Task: estimate the HSE06 on r2SCAN geometries result for an O atom (bonded to 3 In and 1 Ga; 3.86 Å from the defect) at an O vacancy (charge 0; the missing O was bonded to 1 In and 2 Zn; nearest metals Zn at 1.7 Å, Zn at 1.8 Å, In at 1.8 Å, In at 3.2 Å and Ga at 3.5 Å) in amorphous indium gallium zinc oxide with an atomic ratio of In:Ga:Zn = 3:1:2 (remark: such values missed their lab check; a learned potential made the glass).
Answer: NQCC C_Q for ¹⁷O -2.60 MHz

Task: estimate the DD-PBE0 on r2SCAN geometries result for interstitial Ca in amorphous Al3O3N (ensemble mean over amorphous models, lowest-energy site in each) (remark: not checked against measurements; a learned potential made the glass; a charge between them is left out, as it didn't stay on the guest).
Answer: (+2/0) level relative to the valence band maximum 4.18 eV

Task: estimate the RPBE//rev-vdW-DF2 result for the reaction Ni(EtCp)2* → Ni(EtCp)* + (EtCp)* on Al/Ni-terminated NiAl(110) precovered with 2.4 (EtCp) per nm² (1.64 nm² cell) (remark: the layer rearranges into a higher form than its reference, and a lower one may exist; the search may have missed a lower arrangement of the layer; DFT didn't follow the whole path; the saddle is mainly another motion than the bond's breaking; the clean surface's value is doubtful).
Answer: ETS(covered) − ETS(clean), both relative to the gas phase 3.30 eV

Task: estimate the LDA result for Ca-Zr co-doped wurtzite GaN with 16.7% Ca and 16.7% Zr on the cation sites ((0001) thin film under +2% biaxial strain, one quasirandom Ga32Ca8Zr8N48 supercell) (remark: not checked against measurements).
Answer: lattice constant a 3.392 angstrom and unit-cell edge c 5.122 angstrom

Task: estimate the harmonic transition-state theory on RPBE//rev-vdW-DF2 result for the elementary step CH2OH* → HCHO* + H* at the Si/Ti-terminated (0001) surface of Ti5Si3 (remark: the program warned about an electronic state).
Answer: 200 °C forward rate constant, log10(k/s⁻¹) 8.0, 300 °C forward rate constant, log10(k/s⁻¹) 8.8, 400 °C forward rate constant, log10(k/s⁻¹) 9.4 and log10 of the reverse rate coefficient in s⁻¹ per surface site at 300 °C, for unit coverages of the reacting species -6.7

Q: What does detailed balance with unit sticking on optB88-vdW//rev-vdW-DF2 give for CH2NH on Al/Cu-terminated θ-CuAl2(101) (remark: the same calculation in rev-vdW-DF2 missed its lab check on binding energies)?
A: The log10 k_des (s⁻¹) at 200 °C is 0.4, the log10 k_des (s⁻¹) at 300 °C is 3.4 and the log10 k_des (s⁻¹) at 400 °C is 5.5.

Q: What does HSE06//r2SCAN+rVV10 give for the reaction HCl(g) → HCl(surface, split or whole) on Ge(111) terminated with 1 ML H (one per top Ge atom) and loaded with 3.2 HCl/nm² (1.25 nm^2 surface supercell) (remark: r2SCAN+rVV10 missed its lab check on metals; a rebuilt layer, which a real surface needn't reach)?
A: The average reaction energy from zero to this coverage is -0.09 eV and the average reaction energy from 2.4 per nm² to this coverage is -0.23 eV.

Q: What does HSE06 (relaxed in HSE06) + transition-state theory with r2SCAN prefactors give for chlorine interstitial defect in amorphous In-Ga-Zn oxide of metal composition In:Ga:Zn = 3:1:1 (averaged over sites) (remark: a learned potential made the glass; not checked against measurements; a lower hop is often missed; one hop doesn't show how mobile it is)?
A: The log10 Γ for the lowest-barrier hop of Cl to another site, Γ in s⁻¹, q = -1, 100 °C is -0.8, the log10 Γ for the lowest-barrier hop of Cl to another site, Γ in s⁻¹, q = -1, 250 °C is 3.1 and the log10 Γ for the lowest-barrier hop of Cl to another site, Γ in s⁻¹, q = -1, 400 °C is 5.2.

Task: estimate the r2SCAN+rVV10 result for a gain peak (mostly the antisymmetric deformation of CH3 bonded to C) in the infrared difference spectrum (after less before, reacting groups only, field normal to the surface, 20 cm-1 line width) of the step O-H* + SiMe3(NEt2) → O-SiMe2(NEt2)* + CH4 on α-cristobalite SiO2(101) with 4.9 single silanols per nm² (1.6 nm² cell) (remark: not checked against measurements; the product may have lower forms).
Answer: ΔIIR gained per cell (equal-height single line) 5.4 km/mol

Task: estimate the PBEsol at r2SCAN's lattice result for Cd incorporated on the Ga sublattice next to N incorporated on the P sublattice in 3C-GaP (q = -1, C3v).
Answer: ⟨d(N–Ga)⟩ (defect N, 3 neighbors, 64-site cell, 1 k-point) 1.991 angstrom

Task: estimate the r²SCAN result for Cl incorporated on the S sublattice in 2H-WS2 (M_tot = 0 μ_B at q = +1, M_tot = 1 μ_B at q = 0) (remark: from an extrapolated curve; such values missed their lab check).
Answer: reorganization energy in charge state 0, from the optimized geometry of charge state +1 0.10 eV and mean number of phonons emitted (Huang–Rhys factor) on relaxing in charge state 0 from the charge +1 geometry 7.3

Q: What does r²SCAN give for a Zn atom (bonded to 4 O; to 5 O without the defect; 2.43 Å from the defect) at an O vacancy with one H 2.4 Å away (charge -1; as H on metal; the missing O was bonded to 2 In and 2 Zn; the metals nearest to the vacant site are In at 1.8 Å, Zn at 2.2 Å, In at 2.4 Å, Zn at 2.4 Å and Zn at 3.5 Å) in indium zinc oxide (amorphous, 1 In per 2 Zn) (remark: such values missed their lab check; a learned potential made the glass; it may ionize in a larger cell; metals trap two of the electrons, and in HSE06 such forms are almost never as stable as charge +1)?
A: The ⁶⁷Zn quadrupolar coupling constant C_Q is -26.0 MHz and the ηQ is 0.05.

Task: estimate the r2SCAN+rVV10//rev-vdW-DF2 result for CH3OH adsorbed on F-precovered Rh(111) with 11.9 F atoms per nm² (cell cross-section 1.01 nm^2) (remark: the same calculation in rev-vdW-DF2 missed its lab check on clean surfaces; the slab's lower magnetic state isn't used).
Answer: ΔE_ads (negative for stable adsorption) -1.63 eV and weakening of adsorption relative to the clean surface (positive if weaker) -0.80 eV

Task: estimate the optB88-vdW//rev-vdW-DF2 result for the elementary step Al(C2H5)3F* → Al(C2H5)2F* + C2H5* on the Al-terminated D0₂₃-ZrAl3(110) slab (remark: this method puts whole depositions too far uphill).
Answer: energy of reaction with all species adsorbed separately -0.28 eV

Task: estimate the HSE06 result for Mg incorporated on the Hf sublattice next to Ta incorporated on the Hf sublattice in m-HfO2 (most favourable atomic arrangement for each defect charge) (remark: not checked against measurements).
Answer: formation energy change ΔE_form at the VBM for defect charge -1 and a -1.5% hydrostatic change in cell volume -61 meV, formation energy change ΔE_form at the VBM for defect charge -1 and a +1.5% hydrostatic change in cell volume 71 meV, change in defect formation energy at -2% biaxial strain in the (001) plane for charge state -1, with the Fermi level at the VBM -105 meV, change in defect formation energy at +2% biaxial strain in the (001) plane for charge state -1, with the Fermi level at the VBM 78 meV, change in defect formation energy at -1% strain under uniaxial stress along [100], charge state -1, Fermi level at the VBM 20 meV and change in defect formation energy at +1% strain under uniaxial stress along [100], charge state -1, Fermi level at the VBM -18 meV

Task: estimate the r²SCAN result for Au on Al's site in ScAl [Pm-3m] (rich limits set by the pure elements or spontaneous vacancies, ignoring other compounds) (remark: not checked against measurements).
Answer: dissolution energy of Au from bulk Au (Sc-rich) -1.43 eV and dissolution energy of Au from bulk Au (Al-rich) -0.44 eV

Q: What does HSE06 on r2SCAN geometries give for an O atom (neighbours Zn at 1.93 Å (which has 3 O), Zn at 1.94 Å (4 O), Zn at 2.01 Å (4 O), Zn at 2.13 Å (4 O); 1.95 Å from the defect) at an O vacancy (charge +2; the missing O was bonded to 4 Zn; nearest metals Zn at 2.1 Å, Zn at 2.4 Å, Zn at 2.5 Å, Zn at 3.1 Å and Zn at 3.2 Å) in amorphous In-Zn oxide (In:Zn = 1:5) (remark: such values missed their lab check; a learned potential made the glass; includes a lasting rearrangement of the glass; the sign means little, as η is near 1)?
A: The NQCC C_Q for ¹⁷O is 1.78 MHz and the ηQ is 0.94.

Q: What does transition-state theory with Eckart tunneling on PW6B95-D3(BJ)//ωB97X-D3(BJ) give for the gas-phase reaction between B(CH3)3 and GeH2 yielding the insertion product CH3B(CH3)GeH2CH3 (remark: the same calculation in ωB97M-V missed its lab check on rates; overstated, as the saddle lies below the reactants; may be far slower at low pressure)?
A: The log10 k_HPL at 100 °C (k in cm³/molecule/s) is -9.4, the log10 k_HPL at 200 °C (k in cm³/molecule/s) is -9.5, the log10 k_HPL at 300 °C (k in cm³/molecule/s) is -10.0 and the log10 k_HPL at 400 °C (k in cm³/molecule/s) is -10.5.

Task: estimate the r²SCAN result for migration of the C(N)–Va(N) pair in θ-TaN (path: the lowest for long-range travel within one plane) (remark: a rival form or path lies close; not checked against measurements).
Answer: lowest eigenvalue of the saddle-point elastic dipole tensor relative to the orientation-averaged ground state (positive for lattice expansion) -6.4 eV, intermediate principal value of the saddle-point elastic dipole tensor relative to the orientation-averaged ground state (positive = expansive) 4.2 eV and largest eigenvalue of ΔPij = Pij(saddle) − ⟨Pij(ground state)⟩ averaged over orientations (positive for lattice expansion) 16.1 eV

Task: estimate the DD-r2SCAN result for Li incorporated on the Ga sublattice next to Zn incorporated on the Ga sublattice in wurtzite GaN [P63mc, no. 186] (total magnetic moment 1 μB for q = 0 and 2 μB for q = -1, metastable configuration at q = -1) (remark: such values missed their lab check).
Answer: reorganization energy in charge state 0, from the optimized geometry of charge state -1 1.02 eV, mean number of phonons emitted (Huang–Rhys factor) on relaxing in charge state 0 from the charge -1 geometry 35, effective phonon frequency ħΩ for charge state 0 in the 0/-1 configuration coordinate diagram 26 meV, effective phonon frequency ħΩ for charge state -1 in the 0/-1 configuration coordinate diagram 29 meV and emission bandwidth at 0 K for hole capture by a center of charge -1 0.44 eV

Q: What does ωB97X-D3(BJ) give for the gas-phase oxidative addition IrCp + HI → IrHCpI?
A: The entropy of reaction at 298 K and 1 bar is -168.2 J/(mol K) and the zero-point energy correction to the reaction enthalpy is 14.9 kJ mol⁻¹.

Q: What does harmonic transition-state theory on rev-vdW-DF2 give for the reaction SiHCl3* → SiCl3* + H* on Si-terminated NbSi2(10-12) precovered with 5.2 I per nm² (1.53 nm² cell) (remark: this method missed its lab check on clean surfaces' barriers; may be too fast, as any rise to the separated fragments isn't counted)?
A: The log₁₀ of the reaction probability per gas-surface collision at 300 °C, without blocking by the layer is -7.0.

Q: What does B3LYP-D4/C-PCM with no outer waters give for [Cr(C10H12N2O8)]- (solvent: water) (distorted octahedral, quartet, ligand bound by 2 amine N and 4 carboxyl O; ligand, in any protonation state: ethylenediaminetetraacetate)?
A: The d_min(Cr–O_carboxyl) is 1.969 angstrom, the maximum bond length d(Cr–O) to the ligand's carboxyl oxygen is 1.991 angstrom and the Cr–N(amine) bond length is 2.087 angstrom.

Q: What does HSE06+D3(BJ) give for the hydrogen interstitial (H_i) in the vicinity of the monolayer MoS2/a-SiO2 interface (ML MoS2, d = 0.4 Å from interface 2, coordinated by 1 O for q = +1 and by 1 S for q = -1) (remark: one site in one model; a metastable level; includes a wider rearrangement of the stack; this method missed its lab check)?
A: The (+1/0) charge transition level above the VBM of monolayer MoS2 is 1.98 eV, the depth of the (+1/0) trap level below the conduction band edge of monolayer MoS2 is 0.14 eV, the thermodynamic transition level ε(+1/0) relative to the valence band maximum of amorphous SiO2 is 4.76 eV and the EC − Et (+1/0, a-SiO2) is 2.72 eV.

Task: estimate the HSE06 result for Al incorporated on the B sublattice in h-BN (at the measured lattice, charge -1, spin 1/2, about Cs symmetry, nucleus: B with 3 N at 1.44 to 1.45 Å, 2.53 Å from the atom with the most spin, mean of 2 alike) (remark: this charge is never the stable one; in a test radical the isotropic part was over 25% off the all-electron value).
Answer: isotropic component of the boron-11 hyperfine interaction -0.69 MHz and ¹¹B anisotropic hyperfine constant b (A∥ = a + 2b) 1.43 MHz

Q: What does r²SCAN give for polar Pca2₁ Hf0.5Zr0.5O2 containing Tm on 12.5% of cation sites together with compensating O-site vacancies on 3.12% of O sites (zero stress, single Hf14Zr14Tm4O62 SQS cell, homogeneous polarization switching with polar and spacer layers interchanged) (remark: the same calculation in r2SCAN+rVV10 missed its lab check; real films switch at far lower fields)?
A: The homogeneous-switching coercive field from the path's steepest slope, forward is 6.3 MV/cm and the intrinsic coercive field from max. dE/dP along the path, backward switching is 1.2 MV/cm.

Q: What does HSE06 on r2SCAN+rVV10 geometries give for In2Se2Te quintuple layer of α-In2Se3 type (Te-In-Se-In-Se from the top) (polar initial geometry, 4-coordinated metal lower and 6-coordinated metal upper, then relaxed) (remark: not checked against measurements; another form is lower than the polar one)?
A: The valence-band maximum (VBM) at Γ vs. vacuum above the slab is -5.740 eV and the EC(Γ) − E_vac,top is -5.322 eV.

Task: estimate the HSE06 result for N incorporated on the O sublattice next to S incorporated on the O sublattice in monoclinic Ga2O3 (most favourable atomic arrangement for each defect charge) (remark: not checked against measurements).
Answer: lowest principal value of the elastic dipole tensor for q = +1, EF = E_VBM (positive = expansive) 4.8 eV, intermediate principal value of the elastic dipole tensor (positive = expansive) for charge state +1, Fermi level at the VBM 17.5 eV and maximum eigenvalue of the elastic dipole tensor Pij for q = +1 and EF = E_VBM (positive = expansive) 17.9 eV

Q: What does HSE06 give for Al2O3/In0.5Ga0.5As(110) interface with a nearby oxygen vacancy (0.8 Å into the amorphous Al2O3 from interface 2, the lower (110) face of In0.5Ga0.5As against Al2O3, at a site bonded to 2 Al + 1 Ga) (remark: one site in one model)?
A: The total spin moment in charge state -1 is 1 μ_B, the d_min(Al-Ga) across the vacancy, q = -1 is 2.55 angstrom and the Hirshfeld spin moment of the Al atom carrying the most spin, charge state -1 is 0.33 μ_B.

Q: What does r2SCAN on r2SCAN+rVV10 geometries give for a wurtzite AlN (0001) slab model (space group P63mc, 7 cation layers, no substrate) (2×2 slab, 3 OH⁻ on the positive face and 3 H⁺ on the negative face, 1 La on the Al sublattice per 33 Å² cell, in the outermost cation layer next to the H⁺-covered face) (remark: not checked against measurements; includes a lasting rearrangement of the host; sensitive to the arrangement of H)?
A: The doping-induced change in the vacuum level difference (positive polar surface minus negative polar surface) is 1.93 eV.

Q: What does r²SCAN give for a Zn atom (bonded to 4 O; 4.00 Å from the defect) at an O vacancy (charge 0; the missing O was bonded to 1 Ga and 2 Zn; nearest metals Zn at 1.3 Å, Ga at 1.6 Å, Zn at 1.7 Å, Zn at 3.4 Å and Ga at 3.5 Å) in gallium zinc oxide (amorphous, 1 Ga per 2 Zn) (remark: such values missed their lab check; a learned potential made the glass)?
A: The ⁶⁷Zn quadrupolar coupling constant C_Q is -22.9 MHz and the ηQ is 0.74.

Task: estimate the PBEsol ΔSCF on r2SCAN+rVV10 geometries result for a Ga atom (in C2H6Ga; bonded to 2 C, and to F and O of the surface) of reacted GaMe3 (split into C2H6Ga (on F and O) and CH3 (on Zn)) on fluorinated wurtzite ZnO(10-10) with 11.9 F per nm² (at a coverage of 0.75/nm²) (remark: not checked against measurements; the surface is metastable, as it has a lower form; other products may be lower).
Answer: XPS shift ΔEB of Ga 2p3/2 relative to Ga with 3 C neighbours in trimethylgallium vapour 0.24 eV